Computed values

## monoclinic Ba2SiO2S2 (space group P2_1/m), chlorine incorporated on the sulfur sublattice (Cl_{S}) (5-fold site), 1-in-8 replacement
PET-OMat-S (machine-learned potential) results
substitutional energy: 0.56 eV

## Cd3Ga2HfO8 (space group P1), Cu substituting for Cd (site 3 of 3), 1 in 6
r2SCAN meta-GGA results
substitutional energy: 1.32 eV

## trigonal HfNiAuAl (space group P-3m1), zirconium incorporated on the hafnium sublattice (Zr_{Hf}), 1-in-8 replacement
MACE-MPA-0 (machine-learned potential) results
substitutional energy: -0.04 eV

## paraelectric antimony sulfoiodide (space group Pnma), phosphorus incorporated on the antimony sublattice (P_{Sb}), 1-in-8 replacement
optB88-vdW results
remark: doubtful: it includes the strain energy of another functional's geometry
substitutional energy: 0.76 eV

## Mn3Co4Si (space group I4/mmm), Al substituting for Si, 1 in 4
PET-OMat-S (machine-learned potential) results
substitutional energy: 0.33 eV

## monoclinic Ba2Mg6In (space group C2/m), lanthanum incorporated on the barium sublattice (La_{Ba}), 1-in-8 replacement
DFT (PBEsol) results
substitutional energy: 0.18 eV

## Hf2MnRh (space group P4/mmm), Cu substituting for Mn, 1 in 8
MACE-MPA-0 (machine-learned potential) results
substitutional energy: 0.64 eV

## orthorhombic BaAg2Bi2 (space group Cmme), indium incorporated on the bismuth sublattice (In_{Bi}) (5-fold site), 1-in-12 replacement
DFT (PBEsol) results
substitutional energy: 0.39 eV

## tetragonal MnFeSi4 (space group P4/mmm), gallium incorporated on the silicon sublattice (Ga_{Si}) (next to 4 Mn and 1 Si), 1-in-36 replacement
DFT (PBEsol) results
substitutional energy: 0.67 eV

## hexagonal Co3Si (space group P6_3/mmc), lithium incorporated on the cobalt sublattice (Li_{Co}), 1-in-18 replacement
BEEF-vdW results
substitutional energy: 0.20 eV

## Ti3SiC (space group Cmcm), Zr substituting for Ti (14-fold site), 1 in 18
N12 results
remark: doubtful: it includes the strain energy of another functional's geometry
substitutional energy: 0.26 eV

## rhombohedral Sc4Pt2NiZn (space group R-3m), tantalum incorporated on the scandium sublattice (Ta_{Sc}) (14-fold site), 1-in-16 replacement
DFT (PBEsol) results
substitutional energy: 1.44 eV